{"formula": "MgZrO₃", "sg": "R3̄", "case": "partner: Ru(0001)", "xc": "DFT-r2SCAN", "work of adhesion to Ru(0001) by r2SCAN [J/m²]": 0.42, "wetting ratio with Ru(0001) by r2SCAN": 0.08, "energy of the interface with Ru(0001) by r2SCAN [J/m²]": 3.45}